Simulation summary

Au at the Σ5 (001) twist grain boundary in fcc Cu, most stable site, one solute atom per 0.64 nm² by r²SCAN => shortest Au-Cu distance from the solute 2.65 Å, Bader charge of the Au solute -0.53 e, Voronoi volume of the Au solute 13.8 Å³